First-principles data

In$_{6}$Se$_{5}$S [Cm] was studied in r²SCAN+D3(BJ), where its formation energy equals -0.68 eV per atom.
Within LAK, VTaO$_{4}$ [I4$_{1}$md] (remark: doubtful: it includes the strain energy of another functional's geometry) is found to have a formation energy of -3.07 eV per atom.
A nanosheet of ordered BiSbS$_{1.5}$Te$_{1.5}$ [Cm] (1 ML) was studied in PET-OMat-S+D3(BJ) (machine-learned potential), where its formation energy equals -0.18 eV per atom.
BaCr$_{2}$As$_{2}$ [I4/mmm] was studied in MACE-MPA-0 (machine-learned potential) (remark: not the ground state; doubtful: it relaxed to a cell whose proportions differ from the given one's by over 8%), where its formation energy equals -0.49 eV per atom.
IrPt3Si4 [Pm] was studied in BLYP (remark: doubtful: it includes the strain energy of another functional's geometry), where its formation energy equals -0.47 eV per atom.
TaNbO$_{5}$ [Pmc2$_{1}$] was studied in GGA-PBEsol, where its formation energy equals -2.77 eV per atom.
Co2NiSi6 [P-3m1] was studied in LDA (remark: doubtful: it includes the strain energy of another functional's geometry), where its formation energy equals -0.59 eV per atom.
Al$_{3}$P$_{2}$As [Imm2] was studied in SevenNet-0 (machine-learned potential), where its formation energy equals -0.60 eV per atom.
Within GGA-PBE, tetragonal CsAuI$_{3}$ perovskite [I4/mmm] is found to have a formation energy of -0.85 eV per atom.
ordered CeP$_{0.5}$As$_{0.5}$ [R$\bar{3}$m] was studied in GGA-PBEsol, where its formation energy equals -1.40 eV per atom.
ordered Cd$_{0.5}$Zn$_{0.5}$Sn$_{0.5}$Ge$_{0.5}$O$_{3}$ [R3] was studied in GGA-PBEsol (remark: doubtful: it relaxed to a cell whose proportions differ from the given one's by over 8%), where its formation energy equals -1.46 eV per atom.
Within PET-MAD-S 1.6 (machine-learned potential), a sheet of SnGeTeSe (remark: doubtful: it relaxed to a cell whose proportions differ from the given one's by over 8%) is found to have a formation energy of -0.14 eV per atom.
ScAl2InO6 [R3] was studied in GGA-PBE (remark: doubtful: it includes the strain energy of another functional's geometry), where its formation energy equals -2.69 eV per atom.
Within GGA-PBE, MgPb4SnSe4S2 [P2/m] is found to have a formation energy of -0.62 eV per atom.
Au$_{3}$CuBi$_{2}$In$_{2}$Sn [P3m1] was studied in LDA, where its formation energy equals 0.03 eV per atom.
Within MACE-MPA-0 (machine-learned potential), PtPd$_{5}$Si$_{3}$ [Amm2] is found to have a formation energy of -0.70 eV per atom.
AlGa3N4 [Cm] was studied in GGA-PBEsol, where its formation energy equals -0.85 eV per atom.
NaHfGa$_{8}$ [C2/m] was studied in GGA-PBE (remark: doubtful: it includes the strain energy of another functional's geometry), where its formation energy equals -0.08 eV per atom.
Within GGA-PBE, Zr$_{2}$CSn MAX phase is found to have a formation energy of -0.84 eV per atom.
A nanosheet of ordered Mg$_{0.5}$Zn$_{0.5}$Sn$_{3}$O$_{4}$ was studied in GGA-PBEsol, where its formation energy equals -1.39 eV per atom.
ordered Na$_{2}$Mo$_{0.5}$W$_{0.5}$O$_{4}$ [F$\bar{4}$3m] was studied in GGA-PBEsol, where its formation energy equals -2.15 eV per atom.
Within AM05, Ti$_{2}$CoAl$_{3}$ [Pmm2] (remark: doubtful: it includes the strain energy of another functional's geometry) is found to have a formation energy of -0.39 eV per atom.
Within LDA, a nanosheet of Hf$_{2}$VSe$_{6}$ (remark: doubtful: it includes the strain energy of another functional's geometry) is found to have a formation energy of -1.02 eV per atom.
LiP$_{5}$ [Pna2$_{1}$] was studied in PET-OMat-S (machine-learned potential), where its formation energy equals -0.21 eV per atom.
ordered ZrGe$_{0.5}$Si$_{0.5}$O$_{4}$ [I$\bar{4}$] was studied in MACE-MPA-0+D3(BJ) (machine-learned potential), where its formation energy equals -3.03 eV per atom.
Within PET-OMat-S (machine-learned potential), SiC [Pm] is found to have a formation energy of 0.41 eV per atom. Experiment gives SiC (phase not stated) a formation enthalpy of -65.3 kJ/mol, or -0.338 eV/atom (298 K).
Within vdW-DF-cx, LaYO$_{2}$H$_{2}$ [P4/nmm] (remark: doubtful: it includes the strain energy of another functional's geometry) is found to have a formation energy of -2.41 eV per atom.
Within MS2, a sheet of VReS4 (remark: doubtful: it includes the strain energy of another functional's geometry) is found to have a formation energy of -0.82 eV per atom.
Within LDA, ordered Si$_{0.5}$Ge$_{0.5}$ [Iba2] (remark: doubtful: it includes the strain energy of another functional's geometry) is found to have a formation energy of 0.14 eV per atom.
Within LDA, ScGe$_{2}$InTe$_{5}$ [P3m1] is found to have a formation energy of -0.44 eV per atom.
Within GGA-PBEsol, MoFePt$_{2}$ [P4/mmm] is found to have a formation energy of -0.28 eV per atom.
ordered Cd$_{0.5}$Zn$_{0.5}$Ga$_{2}$O$_{4}$ [F$\bar{4}$3m] was studied in GGA-PBEsol, where its formation energy equals -1.78 eV per atom.